DFT (r2SCAN) run on a-In–Ga–Zn–O with cation ratio In:Ga:Zn = 1:3:2, Zn atom (bonded to 4 O; 3.68 Å from the defect) at an O vacancy (charge +2; the missing O was bonded to 2 In and 1 Ga; nearest metals In at 2.2 Å, Ga at 2.8 Å, In at 3.0 Å, Zn at 3.2 Å and Ga at 3.3 Å) (remark: not checked against measurements; a learned potential made the glass; without the cell's charged background, about 0.2 eV higher per unit of positive charge; with the core hole its sign may differ) finished: Zn 1s binding energy shift without final-state effects, relative to the Zn average in the defect-free film = 0.07 eV, ΔEB(Zn 1s, initial state) with respect to the same site in the defect-free cell = 0.05 eV
DFT (r2SCAN) run on amorphous Ga-Zn-O with Ga:Zn = 1:5, Zn atom (bonded to 4 O; 3.18 Å from the defect) at an O vacancy holding one H (charge -1; as H on metal; the missing O was bonded to 2 Ga and 1 Zn; nearest metals Ga at 1.4 Å, Ga at 1.6 Å, Zn at 1.7 Å, Zn at 3.2 Å and Zn at 3.3 Å) (remark: not checked against measurements; a learned potential made the glass; it may ionize in a larger cell; metals trap two of the electrons, and in HSE06 such forms are almost never as stable as charge +1; without the cell's charged background, about 0.2 eV higher per unit of positive charge; with the core hole its sign may differ) finished: Zn 1s binding energy shift without final-state effects, relative to the Zn average in the defect-free film = -0.28 eV, ΔEB(Zn 1s, initial state) with respect to the same site in the defect-free cell = -0.04 eV
DFT (r2SCAN) run on amorphous In-Ga-Zn oxide (In:Ga:Zn = 2:1:3), Zn atom (neighbours O at 1.99, 2.01 and 2.06 Å; H at 1.56 Å; nearest metal Zn at 3.03 Å; 1.56 Å from the defect) at an O vacancy holding two H (charge 0; as two H on metals; the missing O was bonded to 3 In and 1 Zn; nearest metals In at 2.0 Å, In at 2.1 Å, Zn at 2.5 Å, In at 2.6 Å and Zn at 3.2 Å) (remark: not checked against measurements; a learned potential made the glass; with the core hole its sign may differ) finished: Zn 1s binding energy shift without final-state effects, relative to the Zn average in the defect-free film = 0.23 eV, ΔEB(Zn 1s, initial state) with respect to the same site in the defect-free cell = -0.76 eV
DFT (r2SCAN) run on a-In–Ga–Zn–O with cation ratio In:Ga:Zn = 1:1:4, Zn atom (bonded to 4 O; 2.86 Å from the defect) at an O vacancy with one H 4.2 Å away (charge -1; as H on metal; the missing O was bonded to 4 Zn; the metals nearest to the vacant site are Zn at 1.5 Å, Zn at 1.7 Å, In at 2.1 Å, Zn at 2.7 Å and Zn at 3.3 Å) (remark: not checked against measurements; a learned potential made the glass; it may ionize in a larger cell; metals trap two of the electrons, and in HSE06 such forms are almost never as stable as charge +1; without the cell's charged background, about 0.2 eV higher per unit of positive charge; with the core hole its sign may differ) finished: Zn 1s binding energy shift without final-state effects, relative to the Zn average in the defect-free film = -0.09 eV, ΔEB(Zn 1s, initial state) with respect to the same site in the defect-free cell = -0.02 eV
DFT (r2SCAN) run on a-In–Ga–Zn–O with cation ratio In:Ga:Zn = 2:1:2, Zn atom (bonded to 4 O; 2.45 Å from the defect) at an O vacancy (charge +2; the missing O was bonded to 1 In and 3 Zn; nearest metals Zn at 1.9 Å, Zn at 2.4 Å, Zn at 2.4 Å, In at 2.6 Å and Zn at 3.1 Å) (remark: not checked against measurements; a learned potential made the glass; without the cell's charged background, about 0.2 eV higher per unit of positive charge; with the core hole its sign may differ) finished: Zn 1s binding energy shift without final-state effects, relative to the Zn average in the defect-free film = 0.34 eV, ΔEB(Zn 1s, initial state) with respect to the same site in the defect-free cell = 0.16 eV
DFT (r2SCAN) run on amorphous In-Zn-O with In:Zn = 1:1, Zn atom (bonded to 4 O; 2.89 Å from the defect) at an O vacancy (charge 0; the missing O was bonded to 1 In and 3 Zn; nearest metals In at 1.5 Å, Zn at 1.9 Å, Zn at 2.2 Å, Zn at 2.9 Å and Zn at 3.3 Å) (remark: not checked against measurements; a learned potential made the glass; with the core hole its sign may differ) finished: Zn 1s binding energy shift without final-state effects, relative to the Zn average in the defect-free film = 0.51 eV, ΔEB(Zn 1s, initial state) with respect to the same site in the defect-free cell = 0.36 eV
DFT (r2SCAN) run on amorphous Ga-Zn oxide (Ga:Zn = 1:2), Zn atom (bonded to 4 O; 3.67 Å from the defect) at an O vacancy holding one H (charge -1; as H on metal; the missing O was bonded to 1 Ga and 3 Zn; nearest metals Ga at 1.7 Å, Zn at 1.9 Å, Zn at 2.1 Å, Zn at 2.3 Å and Ga at 3.5 Å) (remark: not checked against measurements; a learned potential made the glass; metals trap two of the electrons, and in HSE06 such forms are almost never as stable as charge +1; without the cell's charged background, about 0.2 eV higher per unit of positive charge; with the core hole its sign may differ) finished: Zn 1s binding energy shift without final-state effects, relative to the Zn average in the defect-free film = 0.26 eV, ΔEB(Zn 1s, initial state) with respect to the same site in the defect-free cell = -0.04 eV
DFT (r2SCAN) run on amorphous Ga-Zn-O with Ga:Zn = 1:1, Zn atom (bonded to 3 O; to 4 O without the defect; 1.61 Å from the defect) at an O vacancy (charge 0; the missing O was bonded to 1 Ga and 3 Zn; nearest metals Zn at 1.6 Å, Ga at 1.6 Å, Zn at 1.8 Å, Ga at 3.0 Å and Zn at 3.0 Å) (remark: not checked against measurements; a learned potential made the glass; with the core hole its sign may differ) finished: Zn 1s binding energy shift without final-state effects, relative to the Zn average in the defect-free film = 0.83 eV, ΔEB(Zn 1s, initial state) with respect to the same site in the defect-free cell = 0.72 eV
DFT (r2SCAN) run on amorphous In-Zn-O with In:Zn = 2:1, Zn atom (with a share of the trapped electrons; neighbours O at 1.89, 1.90 and 2.01 Å; nearest metal In at 2.73 Å; 2.32 Å from the defect) at interstitial H (charge -1; as a hydroxyl; nearest metals Zn at 2.3 Å, Zn at 2.4 Å, Zn at 2.7 Å, In at 2.7 Å and In at 3.0 Å) (remark: not checked against measurements; a learned potential made the glass; it may ionize in a larger cell; metals trap two of the electrons, and in HSE06 such forms are almost never as stable as charge +1; without the cell's charged background, about 0.2 eV higher per unit of positive charge; with the core hole its sign may differ) finished: Zn 1s binding energy shift without final-state effects, relative to the Zn average in the defect-free film = 0.67 eV, ΔEB(Zn 1s, initial state) with respect to the same site in the defect-free cell = 1.22 eV
DFT (r2SCAN) run on amorphous In-Zn-O with In:Zn = 1:2, Zn atom (neighbours O at 1.98, 2.01 and 2.02 Å; H at 1.63 Å; nearest metal Zn at 2.68 Å; 1.63 Å from the defect) at an O vacancy holding one H (charge +1; as H on metal; the missing O was bonded to 3 Zn; nearest metals Zn at 1.7 Å, Zn at 1.8 Å, Zn at 2.7 Å, Zn at 2.9 Å and Zn at 3.2 Å) (remark: not checked against measurements; a learned potential made the glass; without the cell's charged background, about 0.2 eV higher per unit of positive charge; with the core hole its sign may differ) finished: Zn 1s binding energy shift without final-state effects, relative to the Zn average in the defect-free film = 1.03 eV, ΔEB(Zn 1s, initial state) with respect to the same site in the defect-free cell = 0.86 eV
DFT (r2SCAN) run on amorphous In-Zn oxide (In:Zn = 1:5), Zn atom (bonded to 5 O; to 4 O without the defect; 2.70 Å from the defect) at interstitial H (charge -1; as a hydroxyl; nearest metals Zn at 2.4 Å, Zn at 2.4 Å, Zn at 2.7 Å, Zn at 2.7 Å and Zn at 3.0 Å) (remark: not checked against measurements; a learned potential made the glass; it may ionize in a larger cell; metals trap two of the electrons, and in HSE06 such forms are almost never as stable as charge +1; includes a lasting rearrangement of the glass; without the cell's charged background, about 0.2 eV higher per unit of positive charge; with the core hole its sign may differ) finished: Zn 1s binding energy shift without final-state effects, relative to the Zn average in the defect-free film = 0.05 eV, ΔEB(Zn 1s, initial state) with respect to the same site in the defect-free cell = 0.00 eV
DFT (r2SCAN) run on a-In–Ga–Zn–O with cation ratio In:Ga:Zn = 2:3:1, Zn atom (neighbours O at 1.96, 1.97 and 2.06 Å; H at 1.82 Å; nearest metal Ga at 2.97 Å; 1.82 Å from the defect) at an O vacancy with one H 2.5 Å away (charge -1; as H on metal; the missing O was bonded to 2 In, 1 Ga and 1 Zn; the metals nearest to the vacant site are In at 1.6 Å, Ga at 1.7 Å, Zn at 2.3 Å, In at 2.6 Å and In at 3.5 Å) (remark: not checked against measurements; a learned potential made the glass; metals trap two of the electrons, and in HSE06 such forms are almost never as stable as charge +1; without the cell's charged background, about 0.2 eV higher per unit of positive charge; with the core hole its sign may differ) finished: Zn 1s binding energy shift without final-state effects, relative to the Zn average in the defect-free film = 0.65 eV, ΔEB(Zn 1s, initial state) with respect to the same site in the defect-free cell = 0.37 eV
DFT (r2SCAN) run on amorphous InGaZnO4 (cooled at 3 K/ps), Zn atom (bonded to 4 O; 3.89 Å from the defect) at interstitial H (charge +1; as a hydroxyl; nearest metals Ga at 2.5 Å, In at 2.7 Å, Ga at 2.9 Å, In at 3.1 Å and Zn at 3.1 Å) (remark: not checked against measurements; a learned potential made the glass; without the cell's charged background, about 0.2 eV higher per unit of positive charge; with the core hole its sign may differ) finished: Zn 1s binding energy shift without final-state effects, relative to the Zn average in the defect-free film = -0.24 eV, ΔEB(Zn 1s, initial state) with respect to the same site in the defect-free cell = -0.06 eV
DFT (r2SCAN) run on amorphous In-Ga-Zn oxide (In:Ga:Zn = 4:2:3), Zn atom (bonded to 3 O; to 4 O without the defect; 2.01 Å from the defect) at an O vacancy (charge 0; the missing O was bonded to 2 In and 1 Zn; nearest metals In at 1.8 Å, Zn at 2.0 Å, In at 2.1 Å, In at 3.5 Å and Ga at 3.5 Å) (remark: not checked against measurements; a learned potential made the glass; with the core hole its sign may differ) finished: Zn 1s binding energy shift without final-state effects, relative to the Zn average in the defect-free film = 0.54 eV, ΔEB(Zn 1s, initial state) with respect to the same site in the defect-free cell = 0.94 eV
DFT (r2SCAN) run on amorphous In-Ga-Zn oxide (In:Ga:Zn = 2:1:1), Zn atom (neighbours O at 1.87, 1.87 and 1.99 Å; nearest metal Zn at 2.86 Å; 2.24 Å from the defect) at an O vacancy (charge +2; the missing O was bonded to 1 In, 2 Ga and 1 Zn; nearest metals In at 1.9 Å, Ga at 2.2 Å, Zn at 2.2 Å, Ga at 2.3 Å and Zn at 2.9 Å) (remark: not checked against measurements; a learned potential made the glass; without the cell's charged background, about 0.2 eV higher per unit of positive charge; with the core hole its sign may differ) finished: Zn 1s binding energy shift without final-state effects, relative to the Zn average in the defect-free film = 1.33 eV, ΔEB(Zn 1s, initial state) with respect to the same site in the defect-free cell = 1.01 eV
DFT (r2SCAN) run on a-In–Ga–Zn–O with cation ratio In:Ga:Zn = 5:1:3, Zn atom (bonded to 4 O; 3.42 Å from the defect) at interstitial H (charge -1; as H on metal; nearest metals In at 1.8 Å, In at 1.9 Å, Zn at 2.7 Å, Zn at 3.4 Å and In at 3.4 Å) (remark: not checked against measurements; a learned potential made the glass; usually not the lowest form at this charge; includes a lasting rearrangement of the glass; without the cell's charged background, about 0.2 eV higher per unit of positive charge; with the core hole its sign may differ) finished: Zn 1s binding energy shift without final-state effects, relative to the Zn average in the defect-free film = 0.04 eV, ΔEB(Zn 1s, initial state) with respect to the same site in the defect-free cell = -0.29 eV